Task: estimate the optB88-vdW result for the neutral Ru vacancy (VRu) (8-fold site) in rhombohedral Sc$_{4}$Ru$_{3}$Ga in R-3m, #166 (pure-element reservoirs, 32-atom supercell) (remark: doubtful: it includes the strain energy of another functional's geometry).
Answer: E$_{form}$ 1.57 eV

Q: What does DFT-PBEsol give for a substitutional Sc impurity at the Ti site (ScTi) in monoclinic Sr$_{2}$HfTiO$_{6}$ in C2/m, #12 (1 out of 4)?
A: The substitution energy E$_{sub}$ is 1.97 eV.

Q: What does optB88-vdW give for a substitutional Ag impurity at the Ir site (AgIr) in monoclinic Ca$_{2}$Ir$_{2}$GaAl in C2/c, #15 (1 out of 8)?
A: The mean density of states in a window of roughly ±0.4 eV centred on E$_{F}$ is 0.451 states/eV per atom.

Task: estimate the DFT (r2SCAN) result for a neutral Pt-on-Ti antisite (PtTi) (site 2 of 2) in rhombohedral Ti$_{3}$PtSe$_{6}$ in R-3, #148 (supercell of 30 atoms).
Answer: average outward displacement of the defect's nearest neighbors -0.017 Å and displacement d$_{max}$ of the most displaced host atom 0.142 Å